DFT results

The (110) surface of CuBO2 (space group I-42d) (9.1 Å film) was studied in HISS (remark: doubtful: it includes the strain energy of another functional's geometry), where its specific surface energy equals 0.5 J/m2.